Simulation summary

orthorhombic zinc silicon nitride (space group Pna2₁, #33), (010) face, N termination above ZnSi | r2SCAN meta-GGA | theoretical E_gap at the surface 3.23 eV
wurtzite-derived Zn₃MoN₄, (010) face, Zn₂N₂ termination above ZnMoN | r2SCAN meta-GGA | theoretical E_gap at the surface 2.29 eV
chalcopyrite silver indium sulfide (space group I-42d, #122), (110) face, AgInS₂ termination above AgInS₂ | r2SCAN meta-GGA | theoretical E_gap at the surface 0.82 eV
NASICON-type calcium zirconium phosphate, (0001) face, Zr termination above 3 O | r2SCAN meta-GGA | theoretical E_gap at the surface 4.72 eV
BaVOF₄ (space group Fdd2, #43), (100) face, OF (out of OF₃) termination above 2 F (out of OF₃) and Ba₂V₂F₂ | r2SCAN+U | theoretical E_gap at the surface 1.78 eV
Ta₂MoO₆ (space group C2/m, #12), (310) face, Mo termination above O (out of TaO), O, O, Ta (out of TaO) and O | r2SCAN meta-GGA | theoretical E_gap at the surface 0.30 eV
RuPSe (space group P21/c), (100) surface, ending in Se over Ru | r2SCAN meta-GGA | theoretical E_gap at the surface 0.00 eV
wurtzite boron phosphide (space group P6₃mc, #186), (10-10) face, BP termination above BP | r2SCAN meta-GGA | theoretical E_gap at the surface 0.47 eV
ScNbIr₂Sb₂ (space group Pmn2₁, #31), (100) face, ScNbIr₂Sb₂ termination above ScNbIr₂Sb₂ | r2SCAN meta-GGA | theoretical E_gap at the surface 0.13 eV